Computed values

formula; symmetry; system; functional; computed widest gap in the density of states around EF [eV]; computed energy separation between the highest filled and lowest empty states [eV]
In3Al2AsSb4; #119; Se_As, sublattice concentration 1/5; DFT-HSE06; 0.534; 0.000